r2SCAN+rVV10 gives a Rh<sub>Mo</sub> center in 2H-MoS<sub>2</sub> (remark: this charge state isn't settled) a Bader charge of the Rh atom in charge state +1 of 0.43 e and a Bader charge of the Rh atom in charge state 0 of 0.38 e.

r²SCAN gives a Rh<sub>Si</sub> center in α-Si<sub>3</sub>N<sub>4</sub> (Wyckoff 6c, CN = 4 (N), d<sub>avg</sub> = 1.74 Å) (remark: this charge state isn't settled) a Bader charge of the Rh atom in charge state +1 of 1.34 e, a Bader charge of the Rh atom in charge state 0 of 1.21 e, a Bader charge of the Rh atom in charge state -1 of 1.03 e, a Bader charge of the Rh atom in charge state -2 of 0.72 e, a Bader charge of the Rh atom in charge state -4 of -0.10 e and a Bader charge of the Rh atom in charge state -5 of -0.67 e.

r2SCAN+rVV10 gives a Rh<sub>In</sub> center in cubic InAs (F-43m, No. 216) (remark: this charge state isn't settled) a Bader charge of the Rh atom in charge state +2 of -0.03 e and a Bader charge of the Rh atom in charge state 0 of -0.09 e.

r²SCAN gives a Rh<sub>Si</sub> center in 3C-SiC a Bader charge of the Rh atom in charge state +1 of 0.61 e.

r2SCAN+rVV10 gives the added Rh atom (originally bonded to 3 Rh) carrying 3 HCOO on adatom on Rh(111) (surface unit cell of 1.55 nm²) (remark: a state may be metastable; r2SCAN+rVV10's magnetism here may be an artefact) a Bader net atomic charge (NAC) of Rh of 0.63 e, a Σq_Bader over the ligands of -1.78 e, a distance the Rh atom is displaced outwards of 0.22 Å, a minimum Rh-surface bond length of 2.52 Å and a N<sub>b</sub>(Rh–surface), remaining of 3.

r²SCAN predicts that a Rh<sub>Ti</sub> center in tetragonal BaTiO<sub>3</sub> (P4mm, No. 99) (remark: the perfect host is probably unstable at 0 K) has a Bader charge of the Rh atom in charge state +2 of 1.95 e, a Bader charge of the Rh atom in charge state +1 of 1.79 e, a Bader charge of the Rh atom in charge state 0 of 1.62 e, a Bader charge of the Rh atom in charge state -1 of 1.40 e and a Bader charge of the Rh atom in charge state -2 of 1.13 e.

HSE gives Rh substituting for Pt in free-standing monolayer 1T-PtSe<sub>2</sub> (remark: such sites, shapes and spins missed their lab check) a Bader partial charge on the Rh atom, cell charge -1 of 0.32 e.

r2SCAN+rVV10 gives a Rh<sub>W</sub> center in 2H-WSe<sub>2</sub> a Bader charge of the Rh atom in charge state +1 of 0.18 e, a Bader charge of the Rh atom in charge state -1 of 0.10 e and a Bader charge of the Rh atom in charge state -2 of 0.10 e.

HSE predicts that Rh_Mo in free-standing monolayer 2H-MoSe<sub>2</sub> (remark: such sites, shapes and spins missed their lab check) has a Bader partial charge on the Rh atom, cell charge 0 of 0.12 e, a minimum Rh–Se distance for defect charge -1 of 2.45 Å, a Bader partial charge on the Rh atom, cell charge -1 of 0.14 e, a minimum Rh–Se distance for defect charge -2 of 2.39 Å and a Bader partial charge on the Rh atom, cell charge -2 of 0.11 e.